DFT results

Q: What does r²SCAN give for P on O's site in monoclinic HfO2 (P21/c) (on the O site with 3 Hf neighbours at a mean 2.08 Å, net spin 1 μB at charge +6 and 0 μB at charge +5, in a metastable form at charge +5) (remark: it has rearranged away from the named sites; one charge is never the lowest (negative U); an unsure charge correction; one vibration describes it poorly; such barriers missed their lab check, and real ones can be far lower)?
A: The classical electron-capture energy barrier from the crossing of the configuration-coordinate curves, initial charge +6 is 2.21 eV.